InGaZnO4 (amorphous), O atom (bonded to 2 In and 1 Ga; 3.65 Å from the defect) at an O vacancy holding two H (charge +2; as one H on metal and a hydroxyl; the missing O was bonded to 2 In and 1 Zn; nearest metals In at 2.0 Å, In at 2.3 Å, Zn at 2.7 Å, Ga at 3.4 Å and Ga at 3.6 Å) by HSE06 on r²SCAN geometries (remark: such values missed their lab check; a learned potential made the glass; the structure isn't a minimum in HSE06) => ¹⁷O quadrupole coupling constant (C_Q) 6.66 MHz